Simulation summary

We ran RPBE on the (0001) facet of InTaSe2 (P-6m2) (remark: relaxed again to a volume 9% larger than its try's) and found that its adsorption energy of OH by RPBE is 0.34 eV. We ran DFT-r2SCAN on the (210) surface of MoMn3B4 (Pm) (slab: large) and found that its adsorption energy of H by r2SCAN is -0.60 eV, its adsorption energy of OH by r2SCAN is -0.851 eV and its adsorption energy of H less that of OH by r2SCAN is 0.25 eV. When Co4Ga3Ge (P4/mmm) is calculated with DFT-r2SCAN (remark: the magnetic order is undecided), the largest atomic moment is 0.89 μB, the magnetisation is 0.20 T, the size of the spin polarisation at Fermi level is 10 % and the lead of parallel spins over the best other order is -7 meV per magnetic atom. When 1T-ZrTe2 (P-3m1) is calculated with r²SCAN+rVV10, the exfoliation energy is 21.28 meV/Å². When V5Mn6Ga (Immm) (no spin) is calculated with DFT-r2SCAN, the bulk modulus is 250 GPa. We ran DFT-r2SCAN on CaIn5O8 (F-43m) and found that its elongation of the equilibrium shape is 1, its flatness of the equilibrium shape is 1, its share of the equilibrium shape on its main form of face is 56 %, its mean surface energy of the equilibrium shape is 0.748 J/m², its formation energy of a 5 nm particle is -1.876 eV per atom and its sphericity of the equilibrium shape is 0.91. We ran DFT-r2SCAN on Sn2Si2O7 (P-1) and found that its formation energy is -2.32 eV per atom. When the (100) facet of MgZn2S3 (Cmc21) is calculated with r²SCAN+rVV10, the ionization potential is 6.78 eV. When hexagonal antiperovskite Ba3BiN is calculated with DFT-r2SCAN, the shear modulus is 14 GPa and the Young's modulus is 36 GPa. We ran an optimally tuned hybrid (PBE-based) on BiZrO4 (P-1) and found that its tuned share of exact exchange at short range is 22.9 % and its spread of the Wannier function that it's tuned on is 1.11 Å². We ran r²SCAN+rVV10 on WC-type RuB and found that its density is 9.29 g/cm³, its energy above competing phases is -58 meV/atom, its cohesive energy is 6.85 eV/atom and its states at Fermi level is 0.25 per eV per atom. We ran DFT-r2SCAN on HfNi12Ga3 (Im-3m) and found that its density is 9.89 g/cm³, its energy above competing phases is 18 meV/atom, its cohesive energy is 4.74 eV/atom and its states at Fermi level is 0.76 per eV per atom. We ran DFT-r2SCAN on the (110) surface of W11Al4 (P42/mnm) and found that its surface energy is 3.08 J/m². We ran r²SCAN+rVV10 on Bi3SbS6 (P21/m) and found that its density is 6.27 g/cm³, its energy above competing phases is 2 meV/atom and its cohesive energy is 3.31 eV/atom. When the (100) facet of La3Ac (I4/mmm) is calculated with DFT-r2SCAN, the work function is 2.67 eV. When RbCrV2O7 (P2/c) is calculated with r²SCAN+rVV10 (remark: the magnetic order is undecided), the net magnetic moment is 0.27 μB per atom. When Hf3SiO8 (P-43m) is calculated with DFT-HSE06, the computed band gap is 6.06 eV. When ZnRuO4 (P21/c) is calculated with DFT-r2SCAN, the shear modulus is 71 GPa and the Young's modulus is 184 GPa. When NaGe3SbTe5 (R3m) is calculated with r²SCAN+rVV10, the density is 5.84 g/cm³, the energy above competing phases is 30 meV/atom and the cohesive energy is 3.09 eV/atom. When Li2CdSiTe4 (I-42m) is calculated with r²SCAN+rVV10 (remark: with most of the surface rearranged), the elongation of the equilibrium shape is 1, the flatness of the equilibrium shape is 1.07, the share of the equilibrium shape on its main form of face is 42 %, the mean surface energy of the equilibrium shape is 0.45 J/m², the formation energy of a 5 nm particle is -0.495 eV per atom and the sphericity of the equilibrium shape is 0.95. We ran the RPA on formation and cohesion (on r²SCAN's orbitals) on Au2Be (I4/mmm) and found that its formation energy by the RPA is -0.10 eV per atom and its cohesive energy by the RPA is 3.36 eV per atom. We ran HSE06 with spin-orbit coupling where it matters, averaged at 300 K, over all directions on chalcopyrite AgGaTe2 and found that its mean hole mass in HSE06 is 0.39 mₑ. When Al5O3N3 (Pmm2) is calculated with DFT-r2SCAN, the formation energy is -2.28 eV per atom. We ran DFT-r2SCAN on Pt6Si5 (P21/m) and found that its formation energy is -0.71 eV per atom.